compound, space group, case, method, remark, E_strain [meV/atom], avg. in-plane stress (+ = tension) [GPa]
HfPtS₄, "P2/m, #10", +1.5% isotropic strain within the (100) plane, CHGNet 0.3.0+D3(BJ) (machine-learned potential), doubtful: it relaxed to a cell whose proportions differ from the given one's by over 8%, 2.657, 1.379